First-principles data

crystal & system & functional & remark & result \\
\hline
wurtzite CdS (P63mc) with an Ga-for-Cd substitution level of 2.78%, 5.5×10²⁰ per cm³ & periodically repeated neutral impurity, at the pure host's r2SCAN+rVV10 lattice constants, SOC not included & HSE06 on r2SCAN geometries & this method missed its lab check & calculated band-gap change ΔE$_g$ for jellium electron doping of the pure host to the same carrier concentration -0.070 eV; shift of the absorption edge to higher energy in the dopant-free host with the same number of extra electrons in jellium 1.053 eV; optical mass of the pristine host at the same free-electron density with compensating jellium 0.354 m_e; intraband plasma frequency of the pure host at equal electron doping with a homogeneous neutralizing background 1.47 eV \\
GaP (F-43m) with S on 3.12% of the P sites (7.7×10²⁰ cm⁻³) & periodic array of neutral dopants, at the undoped r2SCAN lattice, no spin-orbit coupling & HSE06 on r2SCAN geometries & this method missed its lab check & calculated band-gap change ΔE$_g$ for jellium electron doping of the pure host to the same carrier concentration -0.030 eV \\
cubic ZnS (F-43m) with I on 6.25% of the S sites (1.6×10²¹ cm⁻³) & periodic array of neutral dopants, at the undoped r2SCAN lattice, no spin-orbit coupling & TASK on r2SCAN geometries & the same calculation in HSE06 missed its lab check & calculated band-gap change ΔE$_g$ for jellium electron doping of the pure host to the same carrier concentration -0.097 eV \\
InN (P63mc) with C on 6.25% of the In sites (2.0×10²¹ cm⁻³) & periodic array of neutral dopants, at the undoped r2SCAN lattice, site symmetry m, no spin-orbit coupling & LAK on r2SCAN geometries & the same calculation in HSE06 missed its lab check; the host is distorted throughout the cell & calculated band-gap change ΔE$_g$ for jellium electron doping of the pure host to the same carrier concentration -0.041 eV; shift of the absorption edge to higher energy in the dopant-free host with the same number of extra electrons in jellium 2.250 eV; optical mass of the pristine host at the same free-electron density with compensating jellium 0.556 m_e; intraband plasma frequency of the pure host at equal electron doping with a homogeneous neutralizing background 2.23 eV \\
InAlP2 (P-4m2) with S on 6.25% of the P sites (1.4×10²¹ cm⁻³) & ordered alloy, periodic array of neutral dopants, at the undoped r2SCAN lattice, no spin-orbit coupling & r²SCAN & the same calculation in HSE06 missed its lab check & calculated band-gap change ΔE$_g$ for jellium electron doping of the pure host to the same carrier concentration -0.021 eV \\
wurtzite CdS (P63mc) with an Cl-for-S substitution level of 2.78%, 5.5×10²⁰ per cm³ & periodically repeated neutral impurity, at the pure host's r2SCAN+rVV10 lattice constants, SOC not included & r²SCAN & the same calculation in HSE06 missed its lab check & calculated band-gap change ΔE$_g$ for jellium electron doping of the pure host to the same carrier concentration -0.016 eV; shift of the absorption edge to higher energy in the dopant-free host with the same number of extra electrons in jellium 1.077 eV; optical mass of the pristine host at the same free-electron density with compensating jellium 0.375 m_e; intraband plasma frequency of the pure host at equal electron doping with a homogeneous neutralizing background 1.43 eV \\
F-43m BP containing 6.7×10²⁰ cm⁻³ of Se_P defects (1.56% of P sites) & without spin-orbit coupling, periodic arrangement of neutral dopant atoms, undoped bulk r2SCAN cell dimensions & r²SCAN & the same calculation in HSE06 missed its lab check & calculated band-gap change ΔE$_g$ for jellium electron doping of the pure host to the same carrier concentration -0.005 eV; optical mass of the pristine host at the same free-electron density with compensating jellium 0.376 m_e; intraband plasma frequency of the pure host at equal electron doping with a homogeneous neutralizing background 1.57 eV \\
InSb (F-43m) with Zn on 6.25% of the In sites (9.0×10²⁰ cm⁻³) & periodic array of neutral dopants, at the undoped r2SCAN+rVV10 lattice, no spin-orbit coupling & LAK on r2SCAN geometries & the same calculation in HSE06 missed its lab check & calculated shift in band-gap energy when the undoped host is given as many holes, balanced by a uniform negative background charge -0.004 eV; increase in the optical gap ΔE$_g$,opt (undoped host, equal hole density in jellium) 0.595 eV; optical mass of the pristine host at the same hole density with compensating jellium 0.408 m_e; unscreened free-carrier plasma energy of the dopant-free host under p-type jellium doping to the same carrier concentration 1.75 eV \\
Zn2SnO4 (P4122) with W on 12.5% of the Zn sites (3.1×10²¹ cm⁻³) & periodic array of neutral dopants, site beside 6 O, at the undoped r2SCAN lattice, site symmetry 2, no spin-orbit coupling & HSE06 on r2SCAN geometries & this method missed its lab check & calculated band-gap change ΔE$_g$ for jellium electron doping of the pure host to the same carrier concentration -0.291 eV; shift of the absorption edge to higher energy in the dopant-free host with the same number of extra electrons in jellium 1.766 eV; optical mass of the pristine host at the same free-electron density with compensating jellium 0.539 m_e; intraband plasma frequency of the pure host at equal electron doping with a homogeneous neutralizing background 2.81 eV \\
cubic BN (F-43m) with Si at 3.12% of the B positions and a dopant density of 2.7 × 10²¹ /cm³ & without spin-orbit coupling, periodic arrangement of neutral dopant atoms, undoped bulk r2SCAN cell dimensions & HSE06 on r2SCAN geometries & this method missed its lab check & calculated band-gap change ΔE$_g$ for jellium electron doping of the pure host to the same carrier concentration -0.117 eV; optical mass of the pristine host at the same free-electron density with compensating jellium 0.420 m_e; intraband plasma frequency of the pure host at equal electron doping with a homogeneous neutralizing background 2.95 eV \\
AlAs (F-43m) with S on 1.56% of the As sites (3.4×10²⁰ cm⁻³) & periodic array of neutral dopants, at the undoped r2SCAN lattice, no spin-orbit coupling & LAK on r2SCAN geometries & the same calculation in HSE06 missed its lab check & calculated band-gap change ΔE$_g$ for jellium electron doping of the pure host to the same carrier concentration 0.000 eV; optical mass of the pristine host at the same free-electron density with compensating jellium 0.404 m_e; intraband plasma frequency of the pure host at equal electron doping with a homogeneous neutralizing background 1.08 eV \\
InSb (F-43m) with Be on 1.56% of the In sites (2.3×10²⁰ cm⁻³) & periodic array of neutral dopants, at the undoped r2SCAN+rVV10 lattice, no spin-orbit coupling & LAK on r2SCAN geometries & the same calculation in HSE06 missed its lab check & calculated shift in band-gap energy when the undoped host is given as many holes, balanced by a uniform negative background charge -0.001 eV; increase in the optical gap ΔE$_g$,opt (undoped host, equal hole density in jellium) 0.268 eV; optical mass of the pristine host at the same hole density with compensating jellium 0.371 m_e; unscreened free-carrier plasma energy of the dopant-free host under p-type jellium doping to the same carrier concentration 0.915 eV \\